PBE+D3(BJ) predicts that Mo substituting for W in WSeTe (P63mc) (under -1.5% of biaxial strain in the (0001) plane, 1 in 8) has a cell parameter a of 3.336 Å, a lattice constant c of 13.31 Å, a mean dopant-site bond length (CN = 6) of 2.619 Å and a volume change per atom of -0.053 %.
PBE+D3(BJ) gives ZrSnS2Se2 (Pm) a cell parameter a of 5.942 Å, a b lattice parameter of 3.697 Å, a lattice constant c of 6.568 Å, a theoretical density of 4.973 g cm⁻³, a mean nearest-neighbour distance of 2.585 Å and a ∠(a, c) of the conventional cell of 91.35 degrees.